DFT results

Crystal	Space group	Theory	Remark	Formation energy referenced to the F$\bar{4}$3m phases of ZrTaCo$_4$ and ZrTaNi$_4$ [meV/atom]
ZrTaCo$_2$Ni$_2$	Imm2	WC	doubtful: it includes the strain energy of another functional's geometry	-3.495